{"compound": "bare Ru(0001)", "system": "C atom (in C12H10Mo; bonded to H and 2 C, and to Ru of the surface) of reacted Mo(C6H6)2 (split into C12H10Mo (on Ru) and 2 × H (on Ru)), coverage 0.99 per nm²", "method": "r2SCAN+rVV10", "remark": "other products may be lower", "interatomic distance between bonded C and H atoms [Å]": 1.11, "shortest C-C bond distance [Å]": 1.44, "longest C–C bond [Å]": 1.46, "d(C–Ru_surf) [Å]": 2.17, "z coordinate relative to the highest non-hydrogen atom of the slab without adsorbate [Å]": 2.2}
{"compound": "clean NiO(100)", "system": "etch step ClF3(g) → ClF2 (on 2 Ni) + F (on 1 Ni) (ClF3 breaking its Cl-F bond), lateral cell area of 1.38 nm²", "method": "RPBE//r2SCAN+rVV10", "remark": "not checked against measurements; no Hubbard U", "ΔE_rxn (separated reactants → product) [eV]": -2.98}
{"compound": "CH₃C(CH)N on the Al/Ni-terminated (110) surface of NiAl", "method": "optB88-vdW//rev-vdW-DF2", "remark": "the same calculation in rev-vdW-DF2 missed its lab check", "energy of formation from CH₄(g), NH₃(g) and H₂(g) [eV]": 3.06}
{"compound": "hydroxylated α-Al₂O₃(0001) slab carrying 15.3 bridging OH groups per square nanometer of surface", "system": "C atom (bonded to 3 H and Ga; one of 3 alike) of intact adsorbed GaMe3, at a coverage of 0.73/nm²", "method": "PBEsol ΔSCF on r2SCAN+rVV10 geometries", "remark": "not checked against measurements", "C 1s core-level shift relative to C bonded to 3 H and Ga in gas-phase GaMe3 [eV]": -1.58}